First-principles data

Q: What does r²SCAN+rVV10 give for rubidium beryllium selenide (Rb$_{2}$BeSe$_{2}$) [Ibam]?
A: The mean Rb Bader volume is 29.0 Å³, the mean Be Bader volume is 2.6 Å³ and the mean Se Bader volume is 41.8 Å³.

Q: What does DFT (r2SCAN) give for Zr$_{6}$Ir$_{5}$Pd intermetallic [P2/m]?
A: The mean Zr Bader volume is 12.9 Å³, the mean Ir Bader volume is 23.5 Å³ and the mean Pd Bader volume is 19.8 Å³.

Task: estimate the DFT (r2SCAN) result for Co$_{2}$FeAl intermetallic [P4/mmm].
Answer: mean Co Bader volume 14.7 Å³, mean Fe Bader volume 10.9 Å³ and mean Al Bader volume 5.2 Å³

Q: What does DFT (r2SCAN) give for SrMn2S4 [Fdd2]?
A: The mean Sr Bader volume is 18.2 Å³, the mean Mn Bader volume is 11.7 Å³ and the mean S Bader volume is 28.2 Å³.

Task: estimate the DFT (r2SCAN) result for YAu$_{2}$Bi intermetallic [Fm$\bar{3}$m].
Answer: mean Y Bader volume 15.4 Å³, mean Au Bader volume 25.7 Å³ and mean Bi Bader volume 24.8 Å³

Task: estimate the DFT (r2SCAN) result for titanium nickel antimonide (Ti$_{4}$NiSb$_{2}$) [I4/mcm].
Answer: mean Ti Bader volume 12.0 Å³, mean Ni Bader volume 17.4 Å³ and mean Sb Bader volume 32.1 Å³

Task: estimate the r²SCAN+rVV10 result for Rb2Cd2PdBr8 [C2/m].
Answer: mean Rb Bader volume 27.4 Å³, mean Cd Bader volume 18.7 Å³, mean Pd Bader volume 19.8 Å³ and mean Br Bader volume 34.8 Å³

Task: estimate the r²SCAN+U result for MgMnO(AsO$_{4}$) [P2$_{1}$2$_{1}$2$_{1}$].
Answer: mean Mg Bader volume 5.7 Å³, mean Mn Bader volume 8.1 Å³, mean As Bader volume 7.6 Å³ and mean O Bader volume 16.1 Å³

Task: estimate the r²SCAN+rVV10 result for Rb2CeSnSe4 [P2/m].
Answer: mean Rb Bader volume 28.9 Å³, mean Ce Bader volume 20.2 Å³, mean Sn Bader volume 23.8 Å³ and mean Se Bader volume 37.8 Å³

Q: What does DFT (r2SCAN) give for LaAu$_{2}$AlSn intermetallic [P4/nmm]?
A: The mean La Bader volume is 23.5 Å³, the mean Au Bader volume is 29.0 Å³, the mean Al Bader volume is 9.2 Å³ and the mean Sn Bader volume is 21.9 Å³.

Q: What does DFT (r2SCAN) give for lanthanum palladium tin germanide (La$_{2}$Pd$_{4}$Sn$_{3}$Ge) [P$\bar{4}$m2]?
A: The mean La Bader volume is 23.2 Å³, the mean Pd Bader volume is 22.1 Å³, the mean Sn Bader volume is 22.0 Å³ and the mean Ge Bader volume is 19.7 Å³.

Task: estimate the DFT (r2SCAN) result for Nb$_{2}$Te$_{4}$O$_{13}$ [P$\bar{1}$].
Answer: mean Nb Bader volume 9.1 Å³, mean Te Bader volume 17.2 Å³ and mean O Bader volume 14.8 Å³

Task: estimate the r²SCAN+rVV10 result for K2CuNbS4 [Fddd].
Answer: mean K Bader volume 22.2 Å³, mean Cu Bader volume 13.6 Å³, mean Nb Bader volume 14.1 Å³ and mean S Bader volume 33.1 Å³

Q: What does DFT (r2SCAN) give for Y2Pt3Zn [P63/mmc]?
A: The mean Y Bader volume is 14.8 Å³, the mean Pt Bader volume is 22.5 Å³ and the mean Zn Bader volume is 13.2 Å³.

Task: estimate the r²SCAN+U result for magnesium chromium oxide (Mg$_{2}$Cr$_{2}$O$_{7}$) [C2/m].
Answer: mean Mg Bader volume 4.8 Å³, mean Cr Bader volume 7.0 Å³ and mean O Bader volume 15.0 Å³

Q: What does r²SCAN+rVV10 give for Sr$_{2}$NI [R$\bar{3}$m]?
A: The mean Sr Bader volume is 19.5 Å³, the mean N Bader volume is 23.8 Å³ and the mean I Bader volume is 43.5 Å³.